Simulation summary

Crystal, System, Functional, Remark, Result
amorphous SiO2 with 4.1 OH per nm², "band of the antisymmetric Hf-Cl stretch of Cl bonded to Hf (one mode per cell) at the reacting site before the step O-H* + O-HfCl3* → (O)2HfCl2* + HCl (earlier: HfCl4 binds at O-H and loses Cl as HCl), 1.5 nm² cell", DFT-PBEsol, "such values missed their lab check in r2SCAN+rVV10; one small patch, and a learned potential made the glass; less sure, as it couples to atoms that were held", harmonic wavenumber 324 cm-1
otherwise H-passivated Si(001)-(2×1) surface, "band of the rock of SiH3 bonded to Ge (2 modes per cell) at the reacting site after the step SiH3Cl(g) → SiH3* + Cl* (at neighbouring atoms of two dimers in one row (bare Ge and bare Ge)), 2.4 nm² cell", r2SCAN+rVV10, the product may have lower forms, harmonic wavenumber (intensity-weighted mean) 512 cm-1; harmonic wavenumber with D in place of H 382 cm-1